Computed values

Crystal	Space group	Method	Result
Ca2Ir2Si	C2/c	r2SCAN meta-GGA	ε$_2$^inter(3 eV) 12; ε$_2$^inter(5 eV) 6.3
calcium rhodium palladium carbide (CaRh$_2$PdC)	P4/mmm	r2SCAN meta-GGA	ε$_2$^inter(0.5 eV) 17; ε$_2$^inter(0.75 eV) 34; ε$_2$^inter(1 eV) 29; ε$_2$^inter(1.25 eV) 28; ε$_2$^inter(1.5 eV) 25; ε$_2$^inter(2 eV) 21
barium yttrium rhenium oxide (Ba$_2$YReO$_6$)	Fm-3m	r2SCAN meta-GGA	ε$_2$^inter(0.5 eV) 0.77; ε$_2$^inter(0.75 eV) 0.19; ε$_2$^inter(1 eV) 0.05; ε$_2$^inter(1.25 eV) 0.00; ε$_2$^inter(1.5 eV) 0.00; ε$_2$^inter(2 eV) 0.00
Ca-Au-Al compound CaAu$_4$Al	Cmcm	r2SCAN meta-GGA	ε$_2$^inter(3 eV) 4.6; ε$_2$^inter(5 eV) 4.8
titanium gallium silicide (Ti$_2$GaSi)	P2$_1$/m	r2SCAN meta-GGA	ε$_2$^inter(3 eV) 13; ε$_2$^inter(5 eV) 9.9
Y-In-Ga compound Y$_2$InGa	P4/mmm	r2SCAN meta-GGA	ε$_2$^inter(3 eV) 14; ε$_2$^inter(5 eV) 7.6
Au-Ga-Sn compound Au$_7$Ga$_3$Sn	C2/m	r2SCAN meta-GGA	ε$_2$^inter(0.5 eV) 96; ε$_2$^inter(0.75 eV) 63; ε$_2$^inter(1 eV) 47; ε$_2$^inter(1.25 eV) 35; ε$_2$^inter(1.5 eV) 32; ε$_2$^inter(2 eV) 25
rubidium palladium hydride (RbPdH$_3$)	P6$_3$/mmc	r2SCAN meta-GGA	ε$_2$^inter(0.5 eV) 1.8; ε$_2$^inter(0.75 eV) 0.26; ε$_2$^inter(1 eV) 0.17; ε$_2$^inter(1.25 eV) 0.15; ε$_2$^inter(1.5 eV) 0.14; ε$_2$^inter(2 eV) 0.15
W2RhIr2B5	Imm2	r2SCAN meta-GGA	ε$_2$^inter(3 eV) 19; ε$_2$^inter(5 eV) 12
titanium manganese silicide (TiMnSi)	P-62m	r2SCAN meta-GGA	ε$_2$^inter(0.5 eV) 47; ε$_2$^inter(0.75 eV) 40; ε$_2$^inter(1 eV) 31; ε$_2$^inter(1.25 eV) 28; ε$_2$^inter(1.5 eV) 29; ε$_2$^inter(2 eV) 21
strontium indium nitride (Sr$_4$In$_2$N)	I4$_1$/amd	r2SCAN meta-GGA	ε$_2$^inter(0.5 eV) 5.4; ε$_2$^inter(0.75 eV) 8.6; ε$_2$^inter(1 eV) 9.6; ε$_2$^inter(1.25 eV) 17; ε$_2$^inter(1.5 eV) 18; ε$_2$^inter(2 eV) 17
Sc-Ni-Pt compound ScNiPt$_2$	I4/mmm	r2SCAN meta-GGA	ε$_2$^inter(3 eV) 19; ε$_2$^inter(5 eV) 9.1
La7Co2Sn3	Cmmm	r2SCAN meta-GGA	ε$_2$^inter(3 eV) 15; ε$_2$^inter(5 eV) 7.8
YScPt4Al2	P-6m2	r2SCAN meta-GGA	ε$_2$^inter(3 eV) 12; ε$_2$^inter(5 eV) 8.1
barium gold indium antimonide (Ba$_2$Au$_4$In$_3$Sb)	P-4m2	r2SCAN meta-GGA	ε$_2$^inter(0.5 eV) 79; ε$_2$^inter(0.75 eV) 50; ε$_2$^inter(1 eV) 34; ε$_2$^inter(1.25 eV) 28; ε$_2$^inter(1.5 eV) 25; ε$_2$^inter(2 eV) 17
Mg-Ag-Ga compound Mg$_2$AgGa$_5$	I4/mmm	r2SCAN meta-GGA	ε$_2$^inter(3 eV) 7.4; ε$_2$^inter(5 eV) 1.9